Simulation summary

cubic GaAs (F-43m), O_i at the 90° As-core Shockley partial, Burgers vector 1/6⟨112⟩, line along ⟨110⟩, glide plane (111), core structure: glide set, with the double-period reconstruction, one defect per 16.0 Å of line; r2SCAN meta-GGA; nearest-neighbour distance of O in the bulk, charge state 0: 1.75 Å; Löwdin partial charge of O in the bulk for the 0 charge state: -0.73 e; bulk defect relaxation volume (q = 0): 13.2 Å^3